First-principles data

[r2SCAN+rVV10] α-quartz SiO2(0001) with a geminal silanol density of 9.7 × 10^14 OH/cm², etch step (*O)SiF3 + HF(g) + NH3(g) → *OH + NH3(g) + SiF4(g) (HF breaking the last Si-O back bond, with NH3 as the proton's relay; once the site has reacted with 1 HF), 1.44 nm² surface cell: d(O–H) of the new bond in the product = 0.98 Å